1. HCOOH on Ir(111) in the presence of preadsorbed acac (1.9 ligands/nm²), 1.61 nm² cell, acac: acetylacetonate: rev-vdW-DF2 closest O(ads)–Ir(surf) contact 2.33 angstrom, maximum O-C bond length within the adsorbate 1.30 angstrom, length of the C–H bond in the adsorbed state 1.11 angstrom, length of the O–H bond in the adsorbed state 1.05 angstrom